DFT results

Compound & Functional & Remark & Energy of substitutional S relative to the lowest-energy S configuration there [eV] & Excess energy of the S_Cu–V_Cu defect complex over the most favorable S state there [eV] & Energy penalty for S as an interstitial or interstitialcy relative to its most stable state there [eV] \\
\hline
sulfur grain-boundary diffusion along the CSL Σ5 (310)[001] symmetric tilt boundary in face-centred cubic copper & r²SCAN & this method missed its lab check & 0.00 & 0.40 & 0.33 \\